r2SCAN meta-GGA run on inverse Heusler Mn2RuSi (#216) (remark: doubtful) finished: magnetic moment = 0.50 μ_B/atom
HSE06@PBE run on (010) ordered Sn0.5Ge0.5N surface (#46), 11.5 Å film finished: valence band maximum below the vacuum level = 4.77 eV